Crystal  Space group  System  Functional  ⟨dNN⟩ [Å]  Vertical distance between the film's topmost and bottommost nuclei [Å]  Shortest interatomic contact [Å]
Ni6PtZn2 (100) surface  C2/m  slab thickness = 11.3 Å  DFT (r2SCAN)  2.443  10.14  2.333
Ba2VS4  I4/mmm  (100) surface, 11.5 Å film  DFT (r2SCAN)  2.588  9.743  2.145